First-principles data

InGaAl3O8 (#8) | rMS-RPBEl (remark: doubtful: it includes the strain energy of another functional's geometry) | mixing enthalpy with respect to C2/m Ga2Al3O8 and C2/m In2Al3O8 45.74 meV/atom